1. TiNbMo5 (Fmm2, #42): BEEF-vdW mean atomic volume 16.2 Å³/atom